Butanethiol adsorbed on hydroxylated (-111) surface of monoclinic HfO₂ with terminal and bridging OH coverages of 2.3 and 2.3 nm⁻², respectively (A = 1.31 nm² per cell) was studied in ωB97M-V//r2SCAN+rVV10 (remark: not checked against measurements), where its molecular adsorption energy, E(surface + molecule) − E(surface) − E(molecule) equals -1.27 eV. Within transition-state theory on rev-vdW-DF2//r2SCAN+rVV10, tricarbonyl(cycloheptatriene)molybdenum adsorbed on a full inhibitor layer of aniline (bound by aniline → C6H6N* + ½ H2; 2.7 per nm²), less one molecule per cell, on bare W(110) slab (lateral cell area 1.48 nm², under 10 Pa of gas) (remark: not checked against measurements; with estimated vibrations) is found to have a log10 θ_mol,eq (fractional, non-reactive) at 250 °C of -4.7. Within optB88-vdW//r2SCAN+rVV10, the reaction Hf(NMe2)4 → C8H23HfN4* + H* (by C-H scission; Hf(NMe2)4 = tetrakis(dimethylamido)hafnium) at a full inhibitor layer of diethyl disulfide (bound by Et2S2 → 2 C2H5S*; 2.5 per nm²) on bare Ru(0001) slab (A = 1.57 nm² per cell) (remark: not checked against measurements; the inhibitors move aside, over an unknown barrier) is found to have a transition-state energy relative to the separated reactants of 0.36 eV, a ΔE‡ (from the adsorbed state) of 1.24 eV, an inhibitor-induced shift in transition-state energy (inhibited minus uninhibited surface, each at its best site) of 3.08 eV and a reaction energy to the adsorbed products, relative to the separated reactants of 0.15 eV. The reaction [C5H7O2]* + Mo(cht)(CO)3 → [C5H7O2]Mo(cht)(CO)2* + CO (Mo(cht)(CO)3 = tricarbonyl(cycloheptatriene)molybdenum) at a full inhibitor layer of acetylacetone (enol) (bound by Hacac → C5H7O2* + ½ H2; 3.4 per nm²) on bare TiN(100) surface (A = 1.78 nm² per cell) was studied in r2SCAN+rVV10 (remark: not checked against measurements; from a constrained structure, not a true saddle), where its transition-state energy relative to the separated reactants equals 4.60 eV. Within transition-state theory on ωB97M-V//r2SCAN+rVV10, the reaction Mo(CO)6 → Mo(CO)5* + CO on α-cristobalite SiO₂(101) surface with 4.9 Si-H groups per nm² (lateral cell area 1.63 nm², under 10 Pa of gas) (remark: r2SCAN+rVV10 missed its lab check on sticking probabilities; a lower path may exist; the saddle may be that of another motion) is found to have an Arrhenius activation energy for reaction from the adsorbed state (250 °C) of 1.42 eV, a log10 of the rate constant from the adsorbed state in s⁻¹ at 250 °C of -0.4, a log kb (base 10, backward reaction, s⁻¹) at 250 °C of 8.0 and a log10 of the reaction probability per surface collision at 250 °C of -13.6. Within r2SCAN+rVV10, the reaction Ru(tmm)(CO)3 → Ru(tmm)(CO)2* + CO* (Ru(tmm)(CO)3 = tricarbonyl(trimethylenemethane)ruthenium) at a full inhibitor layer of 1-hexene (bound by BuCHCH2 → C6H11* + ½ H2; 2.7 per nm²) on bare Cu(111) slab (A = 1.48 nm² per cell) (remark: not checked against measurements; the inhibitors move aside, over an unknown barrier) is found to have a reaction energy to the adsorbed products, relative to the separated reactants of -0.52 eV.